First-principles data

Ti5Sb (Cmmm, #65), (0 1 0)-oriented surface, 19.5 Å thick layer by r2SCAN → surface energy 2.25 J/m2
CoPt2Ni (R-3m), (11-20) surface, 4.0 Å film by HISS (remark: doubtful: it includes the strain energy of another functional's geometry) → surface energy 2.06 J/m2
GaCs3F6 (R-3, #148), (11-20)-oriented surface, 13.4 Å thick layer by r2SCAN → surface energy 0.26 J/m2
YGe2NbO6 (Amm2, #38), (0 1 0)-oriented surface, 12.4 Å thick layer by r2SCAN → surface energy 0.61 J/m2
In2Ti6N (P-3m1, #164), (10-10)-oriented surface, 15.3 Å thick layer by HSE06 (remark: doubtful: it includes the strain energy of another functional's geometry) → surface energy 1.73 J/m2
AgPdZr4 (P4/mmm, #123), (1 0 1)-oriented surface, 12.6 Å thick layer by r²SCAN+SOC (remark: doubtful: it includes the strain energy of another functional's geometry) → surface energy 1.98 J/m2
In2Pt (I4/mcm, #140), (1 0 1)-oriented surface, 4.2 Å thick layer by r2SCAN → surface energy 0.78 J/m2
SnRbCl3 (P2_1/m, #11), (1 0 0)-oriented surface, 10.9 Å thick layer by PBEsol+D3(BJ) (remark: doubtful: it includes the strain energy of another functional's geometry) → surface energy 0.21 J/m2